Calculated properties

| Formula | Case | Functional | Remark | Shortest adsorbate–surface Cl–Zn distance [Å] | max. Cl-Zn bond length (adsorbate-substrate) [Å] | Height along the surface normal, measured from the adsorbate-free slab's topmost heavy atom [Å] |
|---|---|---|---|---|---|---|
| InGaZnO<sub>4</sub> (amorphous, bare surface) | Cl atom (bonded to 2 Zn of the surface) of reacted SiMe3Cl (split into C3H9Si (on O) and Cl (on Zn)), coverage 0.86 per nm² | r2SCAN+rVV10 | one small patch, and a learned potential made the glass; other products may be lower | 2.29 | 2.44 | 0.4 |
| fluorinated wurtzite ZnO(10-10), with 11.9 F per nm² | Cl atom (bonded to 3 Zn of the surface) of reacted MoO2Cl2 (split into ClMoO2 (on F, O and Zn) and Cl (on Zn)), coverage 0.75 per nm² | r2SCAN+rVV10 | the surface is metastable, as it has a lower form; other products may be lower | 2.35 | 2.49 | -0.8 |